Relaxed structures from a DFT study of interstitial H near the interface of nitrided SiO2 on Si0.75Ge0.25(110) strained to Si

They can include metastable forms and reference structures, such as a clean host or a free molecule. Learned potentials proposed many of the starting structures, and made any amorphous part.

A periodic cell (Ge24H5N8O68Si131, charge -1), relaxed in r2SCAN:
236
Lattice="10.8886 0 0 0 11.5491 0 -0.7137 -0.4219 31.6983" pbc="T T T"
Si 1.359 7.807 0.511
Si 2.533 5.677 0.685
Si 7.783 1.812 0.875
Si 7.973 5.546 0.915
Si 6.694 7.522 0.897
Si 2.82 9.575 0.901
Si 6.557 11.391 0.945
Si 7.96 9.49 1.012
Si 1.253 11.383 1.011
Si 2.35 1.92 1.073
Si 1.079 3.894 1.103
Si 6.53 3.729 1.158
Ge 10.801 7.634 2.609
Si 9.323 1.808 2.726
Si 3.787 5.75 2.748
Si 9.322 5.722 2.826
Si 3.795 1.773 2.933
Ge 5.318 7.561 2.864
Si 3.967 9.524 2.909
Si 9.346 9.537 2.892
Si 10.721 11.442 2.902
Si 5.234 11.455 2.893
Ge 5.109 3.772 3.007
Si 10.601 3.782 2.951
Si 7.955 1.826 4.687
Si 2.5 5.696 4.724
Si 1.132 7.588 4.722
Si 1.148 3.777 4.803
Si 6.628 3.77 4.84
Si 7.989 5.699 4.784
Ge 2.522 9.511 4.809
Ge 7.975 9.521 4.845
Si 6.593 11.477 4.801
Ge 2.472 1.804 4.884
Si 6.609 7.571 4.856
Si 1.099 11.426 4.862
Ge 9.285 1.799 6.693
Si 3.886 5.669 6.661
Si 9.325 5.705 6.715
Si 10.685 7.609 6.692
Ge 3.91 1.824 6.834
Si 5.285 3.774 6.761
Ge 10.703 3.77 6.767
Si 5.237 7.592 6.758
Si 3.9 9.517 6.77
Si 9.317 9.506 6.811
Si 5.28 11.42 6.767
Si 10.662 11.407 6.773
Ge 2.523 5.666 8.639
Si 1.14 7.612 8.642
Si 7.944 1.801 8.684
Si 1.157 3.716 8.731
Si 6.597 3.72 8.69
Ge 7.957 5.674 8.672
Si 6.568 7.611 8.706
Si 2.54 9.49 8.69
Si 7.961 9.506 8.733
Ge 1.151 11.431 8.719
Si 6.61 11.424 8.708
Si 2.522 1.828 8.773
Si 9.302 1.79 10.617
Si -0.19 3.682 10.646
Ge 5.229 3.732 10.641
Si 3.879 5.689 10.598
Si -0.173 7.627 10.616
Si 5.234 7.59 10.64
Si 3.843 9.468 10.645
Si -0.224 -0.124 10.674
Ge 5.223 -0.134 10.678
Si 3.833 1.803 10.708
Ge 9.363 5.662 10.658
Si 9.318 9.507 10.659
Si 7.939 1.781 12.54
Ge 2.482 5.661 12.525
Si 1.163 -0.14 12.578
Si 1.139 3.679 12.577
Si 6.591 3.68 12.588
Ge 7.933 5.652 12.636
Si 1.115 7.619 12.585
Si 6.547 7.587 12.586
Si 2.522 9.501 12.588
Ge 7.961 9.498 12.642
Si 6.578 -0.109 12.661
Si 2.518 1.771 12.658
Ge -0.181 -0.172 14.547
Ge 9.278 1.779 14.506
Si 5.223 3.645 14.48
Si -0.246 3.725 14.465
Ge 3.921 5.634 14.484
Si -0.226 7.575 14.531
Si 5.25 7.623 14.529
Si 3.888 9.534 14.515
Si 5.278 -0.139 14.645
Si 3.853 1.743 14.622
Si 9.328 5.649 14.572
Si 9.306 9.471 14.628
Si 1.097 3.699 16.35
Si 6.529 3.657 16.392
Si 2.49 5.569 16.362
Ge 1.256 7.588 16.407
Si 6.646 7.638 16.424
Si 2.568 9.565 16.444
Si 2.417 1.789 16.521
Ge 7.92 1.752 16.53
Ge 7.889 5.613 16.501
Si 1.096 -0.158 16.559
Si 8.057 9.492 16.634
Si 6.566 11.321 16.674
Si 3.922 5.597 18.164
Si 5.203 7.536 18.225
Si -0.174 3.736 18.293
Si 5.22 3.681 18.301
Si 9.403 5.654 18.32
Si 9.332 1.833 18.444
Si -0.057 7.47 18.355
Si 3.772 9.35 18.45
Si -0.256 -0.108 18.538
Si 3.737 1.758 18.46
Si 5.055 -0.142 18.564
Si 9.455 9.355 18.605
O 0.94 3.912 19.506
O 6.354 3.972 19.496
O 3.151 5.759 19.6
O 2.667 8.885 19.591
H 8.47 1.901 19.656
O 5.957 7.441 19.675
O 0.731 0.182 19.818
O 9.031 5.873 19.933
N 0.601 7.057 19.948
O 8.606 9.01 19.977
O 5.616 0.354 20.085
N 3.158 1.386 20.118
Si 1.804 8.037 20.708
Si 1.665 0.992 20.858
Si 10.263 6.291 20.956
Si 4.62 1.258 21.056
Si 1.048 3.858 21.135
Si 6.013 4.023 21.1
Si 3.42 5.633 21.202
O 4.983 2.811 21.297
Si 5.883 7.122 21.267
O 0.885 2.283 21.49
N 5.171 5.518 21.476
Si 8.532 8.442 21.511
O 2.525 4.345 21.627
O 1.074 9.206 21.577
O 7.388 7.332 21.744
N -0.207 4.842 21.806
N 2.757 7.104 21.81
O 7.351 3.564 21.908
O 9.816 7.529 21.909
O 2.026 0.041 22.097
O 5.051 8.256 22.06
O 8.344 9.763 22.396
O 4.662 0.649 22.54
O 8.259 0.909 22.518
Si 1.696 10.152 22.733
Si 7.829 2.429 23
Si 3.724 7.985 22.982
O 3.025 9.425 23.285
Si 8.063 11.033 23.337
Si 10.064 4.486 23.403
O 9.21 3.085 23.571
Si 5.529 0.751 23.911
O 6.497 2.102 23.932
O 9.071 5.647 23.884
O 0.639 10.405 23.896
O 6.553 11.045 23.919
O 0.553 4.459 24.275
O 4.024 7.127 24.281
O 9.058 10.903 24.592
O 6.775 6.66 24.667
H 5.586 8.647 24.951
O 4.454 0.652 25.122
Si -0.341 10.623 25.134
Si 8.168 6.094 25.178
Si 5.378 7.239 25.394
Si 0.999 5.226 25.632
O 0.787 6.854 25.581
O 9.031 7.272 25.907
O 0.073 0.4 25.976
O 4.907 5.725 25.999
O 2.463 4.73 26.086
H 8.006 4.948 26.083
O -0.237 9.31 26.077
Si -0.387 7.715 26.353
Si 4.169 -0.039 26.564
O -0.165 4.786 26.683
O 4.975 10.156 26.682
Si 3.929 4.857 26.842
O 2.622 11.12 26.938
O 4.714 3.431 27.075
O 5.633 7.71 27.077
Si -0.402 0.83 27.462
O 8.989 0.222 27.627
O 4.726 0.928 27.718
O -0.397 2.412 27.701
Si 5.677 9.153 27.723
O 7.192 9.72 27.91
Si -0.137 3.964 28.049
O -0.247 7.465 27.956
Si 4.871 2.407 28.305
O 3.605 5.399 28.357
Si 1.92 10.766 28.366
O 0.635 0.175 28.533
O 1.51 9.221 28.625
Si 8.235 10.713 28.588
O 1.296 4.192 28.736
O 9.641 4.569 29.068
O 6.221 2.349 29.217
Si 0.709 7.909 29.169
O 4.895 9.246 29.194
O 9.398 9.799 29.248
O 3.657 2.769 29.297
Si 2.348 5.26 29.35
O 1.76 6.746 29.514
O 2.988 11.077 29.564
O 7.47 0.036 29.723
O 8.632 2.423 30.005
Si 7.278 1.574 30.189
Si 4.033 10.055 30.294
Si 9.161 3.88 30.441
H 2.708 1.013 30.724
N -0.09 8.072 30.714
Si 3.438 3.139 30.846
Si 9.693 9.388 30.77
N 2.667 4.688 30.95
O 8.104 4.839 31.211
O 4.957 10.984 31.247
O 3.153 9.117 31.301
N 2.611 1.771 31.395
O -0.487 3.559 31.405
H 5.071 7.131 31.416
O 8.295 8.976 31.449
O 4.881 3.357 31.523
O -0.565 10.7 31.501

A periodic cell (Ge24H5N8O68Si131, charge -1), relaxed in r2SCAN:
236
Lattice="10.8886 0 0 0 11.5491 0 -0.7137 -0.4219 31.6983" pbc="T T T"
Si 1.336 7.769 0.499
Si 2.472 5.617 0.629
Si 7.778 1.832 0.873
Si 6.679 7.579 0.932
Si 2.824 9.531 0.888
Si 6.556 11.401 0.902
Si 1.018 3.805 1.036
Si 8.052 5.691 0.981
Si 7.973 9.525 1.032
Si 1.276 11.346 0.974
Si 2.38 1.89 1.054
Si 6.618 3.812 1.09
Ge 10.809 7.631 2.626
Si 9.32 1.801 2.717
Si 3.737 5.73 2.713
Si 3.813 1.798 2.921
Ge 5.144 3.808 2.931
Si 10.604 3.774 2.943
Si 9.335 5.731 2.915
Ge 5.27 7.555 2.861
Si 3.945 9.527 2.911
Si 9.363 9.542 2.9
Si 10.737 11.445 2.873
Si 5.221 11.457 2.852
Si 7.946 1.825 4.671
Si 2.492 5.694 4.718
Si 1.137 7.595 4.729
Si 1.142 3.777 4.8
Si 6.618 3.772 4.814
Si 7.978 5.699 4.83
Si 6.59 7.567 4.845
Ge 2.517 9.523 4.816
Ge 7.962 9.521 4.831
Si 1.105 11.443 4.843
Si 6.579 11.479 4.77
Ge 2.486 1.819 4.874
Ge 9.271 1.804 6.682
Si 5.28 3.777 6.743
Si 3.883 5.671 6.652
Si 9.322 5.712 6.742
Si 10.679 7.617 6.692
Si 5.279 11.426 6.749
Ge 3.908 1.829 6.832
Ge 10.693 3.771 6.762
Si 5.229 7.598 6.753
Si 3.897 9.526 6.77
Si 9.308 9.513 6.797
Si 10.655 11.417 6.75
Ge 2.515 5.672 8.629
Si 1.134 7.621 8.639
Ge 1.14 -0.11 8.704
Si 7.937 1.81 8.676
Si 1.149 3.721 8.724
Si 6.591 3.728 8.677
Ge 7.949 5.683 8.686
Si 6.563 7.621 8.698
Si 2.532 9.5 8.686
Si 7.957 9.515 8.723
Si 6.606 11.432 8.694
Si 2.514 1.833 8.765
Si 9.295 1.8 10.61
Si -0.197 3.691 10.641
Ge 5.221 3.741 10.629
Si 3.872 5.698 10.589
Si -0.18 7.637 10.612
Si 5.224 7.601 10.629
Si 3.835 9.48 10.641
Si -0.232 -0.114 10.662
Ge 5.216 -0.124 10.664
Si 3.825 1.812 10.698
Ge 9.358 5.671 10.663
Si 9.311 9.517 10.651
Si 7.932 1.793 12.533
Ge 2.474 5.672 12.518
Si 1.154 -0.126 12.567
Si 6.57 -0.096 12.648
Si 2.511 1.783 12.648
Si 1.132 3.691 12.573
Si 6.582 3.692 12.58
Ge 7.924 5.664 12.634
Si 1.109 7.632 12.58
Si 6.538 7.599 12.573
Si 2.513 9.514 12.583
Ge 7.952 9.51 12.632
Ge -0.188 -0.16 14.538
Ge 9.271 1.794 14.499
Si -0.254 3.741 14.461
Si 5.214 3.66 14.474
Ge 3.91 5.648 14.48
Si -0.233 7.589 14.527
Si 5.238 7.638 14.512
Si 3.879 9.55 14.509
Si 5.271 -0.124 14.631
Si 3.844 1.758 14.612
Si 9.32 5.664 14.567
Si 9.299 9.485 14.616
Si 1.082 3.717 16.353
Si 6.516 3.678 16.39
Si 2.479 5.584 16.36
Ge 1.252 7.605 16.403
Si 6.638 7.656 16.399
Si 2.57 9.578 16.447
Si 2.399 1.806 16.503
Ge 7.91 1.775 16.521
Ge 7.879 5.633 16.49
Si 1.089 -0.148 16.551
Si 8.052 9.507 16.622
Si 6.563 -0.21 16.655
Si 3.908 5.619 18.165
Si 5.21 7.542 18.203
Si 5.2 3.698 18.297
Si -0.192 3.765 18.297
Si 9.388 5.683 18.309
Si 3.721 1.775 18.433
Si 9.317 1.855 18.437
Si -0.055 7.486 18.354
Si -0.273 -0.086 18.522
Si 5.051 -0.116 18.536
Si 3.785 9.361 18.451
Si 9.449 9.369 18.594
O 0.901 3.974 19.525
O 6.316 3.981 19.513
O 3.159 5.797 19.616
O 6.005 7.398 19.634
O 2.684 8.884 19.595
H 8.457 1.914 19.651
O 0.707 0.217 19.805
O 9.014 5.906 19.924
O 5.619 0.417 20.043
N 0.601 7.068 19.955
O 8.594 9.014 19.962
N 3.14 1.407 20.09
Si 1.801 8.058 20.708
Si 1.643 1.038 20.832
Si 10.246 6.311 20.95
Si 4.601 1.278 21.03
Si 5.973 4.028 21.113
Si 1.003 3.902 21.155
Si 3.407 5.666 21.217
Si 5.899 7.133 21.227
O 4.92 2.838 21.319
O 0.863 2.321 21.478
N 5.161 5.546 21.5
Si 8.54 8.464 21.5
O 1.071 9.242 21.551
O 2.477 4.407 21.65
N -0.271 4.867 21.827
N 2.764 7.145 21.843
O 7.384 7.365 21.761
O 7.3 3.554 21.925
O 9.815 7.546 21.91
O 5.065 8.312 21.962
O 1.999 0.101 22.079
O 8.409 9.789 22.38
O 4.668 0.609 22.482
O 8.276 0.925 22.533
Si 1.687 10.207 22.694
Si 3.763 8.1 22.914
Si 7.781 2.419 23.019
O 3.054 9.519 23.209
Si 8.1 11.039 23.336
Si 9.947 4.539 23.415
O 9.129 3.125 23.61
Si 5.51 0.661 23.873
O 6.45 2.04 23.929
O 8.895 5.682 23.866
O 0.637 10.405 23.862
O 6.57 10.983 23.854
O 0.423 4.52 24.299
O 4.172 7.433 24.303
O 9.086 10.913 24.599
O 6.7 6.972 24.82
O 4.416 0.466 25.041
Si -0.297 10.668 25.128
Si 8.113 6.267 25.184
Si 5.206 7.004 25.5
O 0.804 6.831 25.637
Si 0.935 5.197 25.676
O 4.84 5.461 25.82
O 9.08 7.41 25.794
O 0.161 0.481 25.893
O 2.405 4.633 26.051
H 7.888 5.171 26.133
O -0.138 9.359 26.081
Si -0.349 7.773 26.352
Si 4.223 -0.3 26.479
O 5.327 10.129 26.578
O -0.195 4.733 26.744
Si 3.87 4.678 26.812
O 5.051 7.799 26.855
O 2.73 10.648 26.853
O 4.695 3.295 27.06
Si -0.315 0.809 27.415
O 9.121 0.105 27.493
O 4.364 0.827 27.605
O -0.451 2.368 27.82
Si 5.844 9.056 27.786
O -0.314 7.457 27.94
H 6.972 8.112 28.021
Si -0.102 3.916 28.12
Si 4.771 2.203 28.26
O 3.617 5.341 28.284
Si 1.995 10.611 28.309
O 0.79 0.139 28.392
O 6.886 10.358 28.358
O 1.39 4.06 28.684
O 1.472 9.131 28.684
Si 8.319 10.89 28.681
O 6.1 1.875 29.118
O 4.788 9.092 29.125
O 9.831 4.665 29.195
Si 0.66 7.825 29.17
O 9.355 9.743 29.218
O 3.669 2.741 29.296
Si 2.377 5.184 29.314
O 1.694 6.627 29.451
O 2.998 10.988 29.546
O 8.232 0.461 29.865
O 7.994 3.142 30.022
Si 7.287 1.712 30.212
Si 4.059 9.961 30.248
Si 9.13 4.124 30.537
N -0.133 7.996 30.708
Si 9.684 9.351 30.738
H 2.814 0.986 30.754
Si 3.511 3.12 30.845
N 2.688 4.647 30.929
O 5.041 10.894 31.16
O 3.189 9.078 31.328
N 2.744 1.734 31.444
O -0.69 3.282 31.417
O 4.989 3.409 31.429
O 8.443 5.292 31.427
H 5.109 7.138 31.413
O 8.298 8.99 31.47
O -0.509 10.642 31.452

A periodic cell (Ge24H5N8O68Si131, charge -1), relaxed in r2SCAN:
236
Lattice="10.8886 0 0 0 11.5491 0 -0.7137 -0.4219 31.6983" pbc="T T T"
Si 1.359 7.747 0.497
Si 2.52 5.61 0.676
Si 7.76 1.741 0.849
Si 7.948 5.48 0.929
Si 6.676 7.461 0.917
Si 2.816 9.515 0.888
Si 6.548 11.312 0.918
Si 7.953 9.417 1.038
Si 1.24 11.316 1.019
Si 2.33 1.858 1.082
Si 6.507 3.659 1.144
Si 1.061 3.832 1.099
Ge 10.798 7.586 2.605
Si 9.307 1.759 2.71
Si 3.772 5.696 2.744
Si 9.313 5.677 2.828
Si 3.783 1.722 2.936
Ge 5.298 7.51 2.876
Si 3.958 9.478 2.902
Si 9.343 9.488 2.911
Si 5.227 11.406 2.873
Si 10.71 11.397 2.909
Ge 5.097 3.72 3.002
Si 10.587 3.734 2.951
Si 7.948 1.79 4.679
Si 2.492 5.657 4.725
Si 1.126 7.55 4.72
Si 1.139 3.738 4.803
Si 6.622 3.734 4.834
Si 7.984 5.664 4.787
Ge 2.515 9.476 4.805
Si 6.586 11.442 4.788
Ge 2.466 1.767 4.889
Si 6.601 7.534 4.862
Ge 7.967 9.485 4.855
Si 1.091 11.391 4.867
Ge 9.281 1.775 6.688
Si 3.883 5.644 6.662
Si 9.324 5.682 6.716
Si 10.684 7.586 6.694
Ge 3.91 1.802 6.834
Ge 10.7 3.746 6.769
Si 5.285 3.751 6.759
Si 5.233 7.568 6.764
Si 3.897 9.495 6.767
Si 9.314 9.481 6.817
Si 5.279 11.397 6.76
Si 10.658 11.383 6.777
Ge 2.525 5.655 8.645
Si 1.142 7.601 8.643
Si 7.946 1.791 8.683
Si 1.158 3.705 8.732
Si 6.6 3.71 8.689
Ge 7.959 5.665 8.674
Si 6.568 7.6 8.711
Si 2.542 9.48 8.692
Si 7.963 9.494 8.739
Ge 1.153 11.421 8.719
Si 6.613 11.412 8.703
Si 2.524 1.817 8.772
Si 9.308 1.792 10.617
Si -0.184 3.685 10.65
Ge 5.236 3.735 10.643
Si 3.885 5.691 10.604
Si -0.165 7.63 10.62
Si 5.238 7.592 10.649
Si 3.849 9.471 10.65
Si -0.218 -0.122 10.674
Ge 5.23 -0.132 10.676
Si 3.841 1.806 10.703
Ge 9.37 5.665 10.658
Si 9.324 9.508 10.663
Si 7.947 1.798 12.542
Ge 2.494 5.675 12.537
Si 1.175 -0.124 12.575
Si 1.149 3.695 12.581
Si 6.601 3.699 12.59
Ge 7.943 5.67 12.638
Si 1.129 7.635 12.589
Si 6.554 7.603 12.596
Si 2.536 9.516 12.598
Ge 7.971 9.512 12.647
Si 6.589 -0.094 12.66
Si 2.531 1.787 12.653
Ge -0.17 -0.141 14.539
Ge 9.288 1.811 14.508
Si 5.241 3.678 14.487
Si -0.233 3.756 14.47
Ge 3.934 5.663 14.502
Si -0.206 7.605 14.537
Si 5.267 7.65 14.548
Si 3.902 9.561 14.532
Si 5.296 -0.114 14.646
Si 3.874 1.772 14.611
Si 9.346 5.683 14.568
Si 9.323 9.498 14.628
Si 1.112 3.738 16.356
Si 6.557 3.718 16.395
Si 2.506 5.608 16.386
Ge 1.275 7.626 16.417
Si 6.665 7.678 16.448
Si 1.111 -0.113 16.542
Si 2.44 1.834 16.501
Ge 7.929 1.798 16.533
Ge 7.928 5.662 16.505
Si 2.578 9.606 16.463
Si 8.088 9.525 16.64
Si 6.594 -0.196 16.671
Si 3.928 5.672 18.201
Si 5.207 7.609 18.245
Si -0.146 3.775 18.31
Si 5.257 3.776 18.304
Si 9.444 5.704 18.326
Si 3.803 1.848 18.402
Si 9.341 1.881 18.444
Si -0.007 7.513 18.386
Si -0.244 -0.055 18.51
Si 5.08 -0.078 18.547
Si 3.775 9.417 18.48
Si 9.491 9.393 18.613
O 0.98 3.945 19.516
O 6.365 4.07 19.524
H 8.482 1.938 19.66
O 3.193 5.852 19.659
O 5.92 7.521 19.72
O 2.713 8.93 19.661
O 0.778 0.271 19.752
O 9.049 5.937 19.931
N 3.217 1.524 20.043
N 0.645 7.1 19.99
O 8.634 9.043 19.978
O 5.647 0.435 20.059
Si 1.745 1.069 20.765
Si 1.828 8.094 20.773
Si 4.649 1.335 21.032
Si 10.28 6.326 20.966
Si 6.028 4.089 21.128
Si 1.07 3.895 21.151
O 4.983 2.89 21.316
Si 3.441 5.705 21.262
Si 5.89 7.191 21.305
O 0.962 2.308 21.494
N 5.19 5.586 21.547
Si 8.553 8.478 21.512
O 1.074 9.258 21.625
O 2.525 4.429 21.667
N -0.219 4.854 21.787
O 7.405 7.371 21.751
O 2.272 0.031 21.86
O 7.358 3.592 21.924
N 2.804 7.183 21.915
O 9.831 7.562 21.921
O 5.097 8.339 22.137
O 8.324 9.793 22.388
O 4.739 0.7 22.508
O 8.239 0.924 22.517
Si 1.729 10.309 22.671
Si 7.835 2.444 23.007
Si 3.755 8.146 23.041
O 2.998 9.545 23.333
Si 10.007 4.517 23.374
Si 8.084 11.053 23.353
O 9.227 3.077 23.562
O 8.88 5.611 23.739
O 0.661 10.956 23.654
Si 5.553 0.779 23.909
O 6.513 2.132 23.961
O 6.574 11.065 23.96
O 0.458 4.575 24.271
O 4.192 7.562 24.481
O 9.111 10.898 24.572
O 6.706 6.825 24.688
Si -0.218 10.693 24.983
O 4.439 0.668 25.092
Si 8.156 6.174 25.092
Si 5.314 6.955 25.493
O 0.236 9.237 25.465
Si 0.859 5.29 25.682
O 0.733 6.875 25.698
O 9.078 7.297 25.718
O 4.791 5.501 25.912
O 0.079 0.386 25.995
H 7.883 5.053 26.005
O 2.332 4.668 26.082
Si -0.478 7.999 26.393
Si 4.151 -0.082 26.505
O 4.959 10.09 26.503
O -0.295 4.683 26.66
Si 3.772 4.686 26.832
O 5.542 7.71 26.924
O 2.624 11.081 26.93
O 4.58 3.279 27.04
H 9.584 9.087 27.052
Si -0.428 0.777 27.471
O 8.961 0.171 27.626
Si 5.612 9.153 27.636
O 4.764 0.801 27.706
O -0.418 2.352 27.767
O -0.172 7.331 27.949
O 7.122 9.657 27.877
Si -0.2 3.924 28.049
Si 4.83 2.289 28.297
O 3.577 5.309 28.327
Si 1.901 10.717 28.352
O 0.611 0.11 28.535
O 1.506 9.175 28.613
Si 8.21 10.63 28.551
O 1.239 4.212 28.718
O 9.587 4.516 29.085
O 4.793 9.194 29.072
O 6.189 2.301 29.187
Si 0.72 7.839 29.153
O 3.619 2.654 29.29
O 9.326 9.744 29.299
Si 2.321 5.228 29.354
O 1.836 6.741 29.573
O 2.967 11.044 29.554
O 7.408 -0.03 29.662
O 8.594 2.356 30.006
Si 7.244 1.499 30.154
Si 4.001 9.995 30.252
Si 9.125 3.81 30.451
H 2.675 0.941 30.73
N -0.085 8.013 30.711
Si 3.415 3.061 30.836
Si 9.678 9.309 30.791
N 2.647 4.61 30.934
O 8.074 4.771 31.226
O 4.984 10.87 31.193
O 3.137 9.063 31.274
N 2.603 1.695 31.409
O -0.519 3.484 31.41
H 5.057 7.087 31.432
O 4.863 3.294 31.503
O 8.304 8.858 31.497
O -0.59 10.627 31.526

A periodic cell (Ge24H5N8O68Si131, charge +1), relaxed in r2SCAN:
236
Lattice="10.8886 0 0 0 11.5491 0 -0.7137 -0.4219 31.6983" pbc="T T T"
Si 1.334 7.754 0.531
Si 2.51 5.624 0.691
Si 7.752 1.758 0.872
Si 7.949 5.498 0.928
Si 6.678 7.476 0.901
Si 2.801 9.523 0.885
Si 6.538 11.325 0.93
Si 7.951 9.437 1.019
Si 1.231 11.332 0.988
Si 2.332 1.866 1.082
Si 6.502 3.684 1.14
Si 1.058 3.836 1.095
Ge 10.781 7.587 2.619
Si 9.307 1.761 2.719
Si 3.774 5.704 2.744
Si 9.305 5.676 2.829
Si 3.777 1.727 2.938
Si 10.584 3.737 2.944
Ge 5.3 7.518 2.862
Si 3.95 9.48 2.893
Si 9.335 9.494 2.894
Si 5.216 11.411 2.877
Si 10.708 11.396 2.886
Ge 5.092 3.723 2.996
Si 7.941 1.787 4.683
Si 2.488 5.655 4.723
Si 1.127 7.549 4.725
Si 1.135 3.737 4.799
Si 6.616 3.732 4.832
Si 7.975 5.662 4.787
Ge 2.511 9.476 4.802
Ge 7.962 9.482 4.844
Si 6.58 11.438 4.789
Ge 2.459 1.765 4.889
Si 6.596 7.533 4.854
Si 1.087 11.389 4.852
Ge 9.277 1.767 6.689
Si 3.88 5.636 6.661
Si 9.318 5.674 6.716
Si 10.677 7.578 6.694
Ge 3.904 1.792 6.835
Si 5.277 3.742 6.758
Ge 10.693 3.738 6.765
Si 5.228 7.56 6.758
Si 3.893 9.487 6.765
Si 9.309 9.474 6.809
Si 5.273 11.389 6.761
Si 10.653 11.375 6.767
Ge 2.519 5.641 8.642
Si 1.137 7.587 8.643
Si 7.939 1.776 8.683
Si 1.153 3.691 8.727
Si 6.595 3.696 8.687
Ge 7.952 5.651 8.674
Si 6.564 7.587 8.705
Si 2.535 9.466 8.689
Si 7.958 9.48 8.733
Ge 1.147 11.407 8.714
Si 6.608 11.398 8.703
Si 2.517 1.803 8.773
Si 9.304 1.772 10.617
Si -0.191 3.665 10.645
Ge 5.229 3.715 10.642
Si 3.881 5.671 10.601
Si -0.173 7.61 10.619
Si 5.232 7.573 10.642
Si 3.844 9.452 10.647
Si -0.224 -0.141 10.673
Si 3.835 1.785 10.705
Ge 9.366 5.645 10.657
Si 9.32 9.49 10.659
Ge 5.223 11.398 10.675
Si 7.943 1.772 12.542
Ge 2.486 5.651 12.532
Si 1.169 -0.149 12.578
Si 1.145 3.67 12.574
Si 6.596 3.672 12.588
Ge 7.936 5.644 12.636
Si 1.123 7.61 12.587
Si 6.551 7.579 12.587
Si 2.528 9.492 12.596
Ge 7.965 9.488 12.643
Si 6.584 -0.118 12.658
Si 2.523 1.762 12.657
Ge -0.174 -0.173 14.549
Ge 9.287 1.78 14.509
Si 5.233 3.646 14.486
Si -0.237 3.725 14.462
Ge 3.93 5.633 14.494
Si -0.218 7.574 14.535
Si 5.259 7.621 14.535
Si 3.899 9.533 14.527
Si 5.29 -0.141 14.646
Si 3.865 1.742 14.619
Si 9.338 5.648 14.569
Si 9.316 9.47 14.627
Si 1.11 3.707 16.347
Si 6.539 3.671 16.402
Si 2.504 5.576 16.38
Ge 1.275 7.595 16.409
Si 6.664 7.642 16.428
Si 2.424 1.793 16.513
Ge 7.933 1.766 16.537
Ge 7.91 5.621 16.505
Si 2.585 9.57 16.466
Si 1.107 -0.156 16.561
Si 8.074 9.495 16.638
Si 6.589 -0.219 16.672
Si 3.928 5.628 18.19
Si 5.23 7.552 18.231
Si 5.216 3.702 18.304
Si -0.156 3.754 18.288
Si 9.43 5.678 18.32
Si 3.752 1.769 18.441
Si -0.016 7.485 18.369
Si -0.245 -0.093 18.535
Si 9.347 1.851 18.452
Si 3.804 9.367 18.469
Si 5.083 -0.123 18.555
Si 9.48 9.364 18.603
O 0.977 3.958 19.5
O 6.338 3.988 19.526
H 8.497 1.92 19.676
O 3.2 5.838 19.66
O 5.98 7.448 19.703
O 2.749 8.896 19.674
O 0.735 0.189 19.834
O 9.053 5.911 19.947
N 0.646 7.077 19.992
O 8.636 9.011 19.998
O 5.639 0.389 20.085
N 3.168 1.412 20.114
Si 1.674 1.023 20.838
Si 1.851 8.056 20.75
Si 4.625 1.271 21.044
Si 10.29 6.314 20.951
Si 1.077 3.881 21.115
Si 6.007 4.021 21.115
Si 3.451 5.666 21.249
Si 5.922 7.118 21.273
O 4.978 2.82 21.36
O 0.898 2.316 21.486
Si 8.556 8.433 21.506
N 5.197 5.531 21.551
O 1.103 9.215 21.621
O 2.524 4.399 21.667
N -0.207 4.844 21.802
O 7.425 7.301 21.796
O 7.351 3.565 21.932
N 2.819 7.144 21.92
O 9.832 7.519 21.961
O 2.027 0.098 22.106
O 5.15 8.274 22.125
O 8.32 9.715 22.444
O 4.677 0.624 22.522
O 8.243 0.879 22.528
Si 1.718 10.212 22.726
Si 7.801 2.396 22.987
Si 3.795 8.111 22.991
Si 10.053 4.418 23.337
O 3.079 9.526 23.284
Si 8.049 11.009 23.349
O 9.181 3.062 23.584
O 8.979 5.58 23.845
Si 5.511 0.732 23.9
O 6.488 2.082 23.946
O 0.669 10.429 23.905
O 6.542 11.02 23.953
O 0.474 4.447 24.286
O 4.215 7.544 24.471
O 9.059 10.87 24.599
O 6.714 6.777 24.729
Si 8.23 6.44 24.9
O 4.418 0.653 25.102
Si -0.324 10.651 25.121
Si 5.274 6.971 25.532
O 0.779 6.81 25.584
Si 0.919 5.169 25.654
O 4.844 5.491 25.942
O 9.063 7.346 25.86
O 0.063 0.423 25.967
O 2.391 4.644 26.064
H 7.561 4.961 26.112
O -0.189 9.32 26.059
H 8.294 5.005 26.333
Si -0.304 7.753 26.374
Si 4.128 -0.095 26.51
O 4.944 10.078 26.505
O -0.276 4.763 26.685
Si 3.825 4.654 26.862
O 5.593 7.728 26.923
O 2.598 11.051 26.912
O 4.64 3.263 27.052
Si -0.429 0.802 27.463
O 8.976 0.153 27.598
O 4.727 0.784 27.716
O -0.446 2.387 27.692
Si 5.625 9.184 27.654
O 7.151 9.682 27.838
O -0.273 7.436 27.946
Si -0.186 3.928 28.069
Si 4.833 2.263 28.327
O 3.589 5.312 28.321
Si 1.894 10.727 28.356
O 0.62 0.15 28.515
O 1.469 9.182 28.586
Si 8.211 10.658 28.571
O 1.277 4.176 28.668
O 9.599 4.536 29.075
O 4.814 9.203 29.076
O 6.194 2.265 29.194
Si 0.694 7.875 29.184
O 9.349 9.713 29.218
O 3.616 2.679 29.283
Si 2.325 5.213 29.352
O 1.772 6.714 29.436
O 2.968 11.031 29.539
O 7.44 -0.021 29.685
O 8.595 2.381 29.967
Si 7.258 1.512 30.2
Si 3.999 9.992 30.267
Si 9.129 3.823 30.459
H 2.695 0.956 30.736
N -0.112 8.012 30.701
Si 3.418 3.079 30.844
Si 9.668 9.333 30.759
N 2.635 4.63 30.924
O 8.08 4.787 31.213
O 3.111 9.046 31.244
O 4.976 10.876 31.192
N 2.605 1.715 31.404
O -0.494 3.487 31.375
H 5.068 7.092 31.407
O 8.271 8.93 31.433
O -0.569 10.652 31.449
O 4.872 3.325 31.48
